a free-standing (100) film of 3 cation layers cut from monoclinic (P21/c) HfO2, bare; r²SCAN+rVV10 (remark: not checked against measurements; it may have no barrier to the lower form; only metastable); spacing between cation layers 1 and 2 (counted from the face with the higher vacuum level) 2.221 Å; spacing between cation layers 2 and 3 (counted from the face with the higher vacuum level) 2.681 Å
substrate-free ZrO₂ film with a thickness of 4 cation layers, cut parallel to the (111) plane of the polar Pca21 crystal, polar axis along c, 4 H₂O adsorbed on each surface and 1 H⁺ transferred from the positive to the negative surface per 46 Å² cell; r²SCAN+rVV10 (remark: not checked against measurements); spacing between cation layers 1 and 2 (counted from the polarization's positive face) 2.949 Å; spacing between cation layers 2 and 3 (counted from the polarization's positive face) 2.956 Å; spacing between cation layers 3 and 4 (counted from the polarization's positive face) 2.955 Å